Simulation summary

1. Ni3Ga2Sb4 [P21/m]: r²SCAN+rVV10 mass per unit volume 7.85 g cm⁻³, E$_{compound}$ − E$_{competing}$ phases 37 meV per atom, cohesive energy of the solid 3.80 eV/atom, N(E$_{F}$) 0.33 per eV per atom
2. Ni$_{4}$SrO$_{8}$ [R-3m, rhombohedral]: r²SCAN+U mass per unit volume 4.50 g cm⁻³, E$_{compound}$ − E$_{competing}$ phases 38 meV per atom